Calculated properties

Formula	System	Method	Remark	Result
the reaction cyclo[C(C(CH2)2)CCHC(CH3)CHCH]* → cyclo[C(C(CH)(CH2))CCHC(CH3)CHCH]* + H* on Ru(10-15)	-	rev-vdW-DF2	not checked against measurements	reaction energy (each species adsorbed separately) -0.37 eV
elementary step acac* + H2O* -> Hacac* + OH* on the Mo(321) surface	Hacac: acetylacetone (enol), acac: acetylacetonate	r2SCAN+rVV10//rev-vdW-DF2	not checked against measurements	reaction energy (each species adsorbed separately) -0.54 eV
WOF2(ads) → WF2(ads) + O(ads) on the W(110) surface	-	RPBE//rev-vdW-DF2	this method puts whole depositions too far uphill	reaction energy (each species adsorbed separately) -0.41 eV
formation of atomic silicon and hexafluoroacetylacetonate from SiOC(CF3)(CHC(CF3)(O)) on Rh(211) (all species adsorbed)	hfac: hexafluoroacetylacetonate	RPBE//rev-vdW-DF2	not checked against measurements	reaction energy (each species adsorbed separately) 0.58 eV
amorphous SiO2 surface with 1.4 free OH/nm²	etch step (*O)3Si(OH) + HF(g) + H2O(g) → (*O)3SiF + H2O(g) + H2O(g) (HF replacing OH, with H2O as the proton's relay), at the Si atom initially coordinated to four O atoms at 1.62, 1.64, 1.64 and 1.66 Å, breaking the 1.62 Å bond, 1.45 nm² supercell	r2SCAN+rVV10	not checked against measurements; one patch of a glass that a learned potential made; one site of one small amorphous model; other bonds change too; the surface is metastable, as it has a lower form	reaction energy (from the separated reactants to the separated products) -0.42 eV; reaction energy (from the separated reactants to the adsorbed products, before desorption) -1.30 eV; desorption energy of both gaseous products 0.88 eV
Cu(100) with 1.0 Br per nm² on its terrace	etch step *Cu + *Br → CuBr(g) (the Cu is an adatom, and takes Br from the terrace), 1.01 nm² cell	r2SCAN+rVV10	not checked against measurements	reaction energy (to the separated products) 3.45 eV; reaction energy (to the adsorbed products, before desorption) 0.12 eV; desorption energy of the gaseous product 3.33 eV
bare NiAl(110)	reaction [C6H6N]* + Hf(NMe2)4 → NMe2* + [C6H6N]Hf(NMe2)3 (Hf(NMe2)4 = tetrakis(dimethylamido)hafnium) at a full inhibitor layer of aniline (bound by aniline → C6H6N* + ½ H2; 4.3 per nm²), less one molecule per cell,, 0.92 nm² cell	r2SCAN+rVV10	not checked against measurements	reaction energy (from the separated reactants to the adsorbed products) 1.03 eV; reaction energy (from the separated reactants to the separated products) 0.19 eV
bond scission in SiHBr2* yielding SiBr2* + H* on Si-terminated TiSi(210) (axes chosen so that b < c < a)	-	RPBE//rev-vdW-DF2	not checked against measurements	reaction energy (each species adsorbed separately) 0.17 eV